Task: estimate the r²SCAN+SOC result for Pt substituting for Rh (next to 6 Lu and 3 Sn) in LuRhSn (P31m) (1 in 9) (remark: doubtful: it includes the strain energy of another functional's geometry).
Answer: substitutional energy -0.84 eV

Task: estimate the r²SCAN+D3(BJ) result for Si on the In site (Si(In)) (site 4 of 4) in monoclinic ordered Sc0.2In0.8N (Cm) (substituted fraction x = 1/12).
Answer: substitutional energy -2.07 eV

Q: What does r²SCAN+D3(BJ) give for Sb on the Sn site (Sb(Sn)) in cubic cesium tin mercury bromide (Cs2SnHgBr6) (Fm-3m) (substituted fraction x = 1/4) (remark: doubtful: the k-mesh, or the interpolation on it, may be too coarse)?
A: The substitutional energy is 0.54 eV.

Q: What does r²SCAN+rVV10 give for Bi on the Sb site (Bi(Sb)) in rhombohedral manganese palladium tin antimonide (Mn2Pd4SnSb) (R-3m) (substituted fraction x = 1/4)?
A: The substitutional energy is 0.64 eV.